At the Stillinger-Weber (force field) level, Cd2ZnS2Se (P3m1) (under +2.25% shear between [0001] and [1-100]) shows an E_strain of 1.334 meV per atom and a shear stress of 0.791 GPa.
At the LDA level, Ag2BiPO6 (R3) (-2.4% uniaxial strain along [0001]) shows an E_strain of 0.645 meV per atom and a tension-positive uniaxial stress of -0.354 GPa.
According to PET-OMat-S (machine-learned potential), Zr2Al (I4/mcm) (+0.8% biaxial strain parallel to (001)) has an E_strain of 0.957 meV per atom and a direction-averaged in-plane stress σip (positive for tension) of 0.909 GPa.
At the LDA level, In4Te2SeS (P3m1) (-2% biaxial strain parallel to (0001)) shows an E_strain of 5.761 meV per atom and a direction-averaged in-plane stress σip (positive for tension) of -1.572 GPa.
According to SevenNet-0 (machine-learned potential), Sr2HfRuO6 (I4/m) (+1% biaxial strain parallel to (100)) has an E_strain of 2.069 meV per atom and a direction-averaged in-plane stress σip (positive for tension) of 2.487 GPa.
According to MACE-MPA-0 (machine-learned potential), ZnSn2GeO4 (Cm) (+2.4% biaxial strain parallel to (100)) has an E_strain of 7.604 meV per atom and a direction-averaged in-plane stress σip (positive for tension) of 2.895 GPa.
At the MEAM (force field) level, Mn2Fe3Ni7 (Fmmm) (-0.5% biaxial strain parallel to (001)) shows an E_strain of 0.602 meV per atom and a direction-averaged in-plane stress σip (positive for tension) of -1.675 GPa.
According to PBEsol, GeSiO4 (Cmmm) (+2% biaxial strain in the (100) plane, other dimensions held) has an E_strain of 13.99 meV per atom and a direction-averaged in-plane stress σip (positive for tension) of 13.00 GPa.
According to PET-MAD-S 1.6 (machine-learned potential), WMo2 (P-3m1) (-0.5% biaxial strain parallel to (0001)) has an E_strain of 0.927 meV per atom and a direction-averaged in-plane stress σip (positive for tension) of -1.869 GPa.
According to MACE-MPA-0 (machine-learned potential), HfZr3O8 (P-4m2) (-1.6% uniaxial strain along [001]) has an E_strain of 2.587 meV per atom and a tension-positive uniaxial stress of -4.560 GPa.
According to PBE, a freestanding sheet of GeSb2Te4 (in-plane strain: +1%, biaxial) has an E_strain of 1.238 meV per atom and an average in-plane stress σ2D (+ tensile, − compressive) of 1.041 N/m.
According to GFN1-xTB (tight binding), NbTi3C4 (Pmmm) (-2.4% biaxial strain parallel to (001)) has an E_strain of 17.87 meV per atom and a direction-averaged in-plane stress σip (positive for tension) of -13.32 GPa.
At the SevenNet-l3i5 (machine-learned potential) level, AuCuSn8 (C222) (-2.4% biaxial strain in the (100) plane) shows an E_strain of 4.784 meV per atom and a direction-averaged in-plane stress σip (positive for tension) of -1.270 GPa.
At the PET-MAD-S 1.6 (machine-learned potential) level, TiTa2Si6 (C222) (uniaxially strained by -2% along [010]) shows an E_strain of 5.568 meV per atom and a tension-positive uniaxial stress of -6.558 GPa.
According to PBE, willemite-II Si3N4 (I-43d) (uniaxially strained by +1.6% along [001]) has an E_strain of 1.833 meV per atom and a tension-positive uniaxial stress of 3.871 GPa.
According to PBE, a sheet of AlTaSe2Te2 (+3% uniaxial strain along a shortest lattice vector, other dimensions held) (remark: doubtful) has an E_strain of 6.390 meV per atom.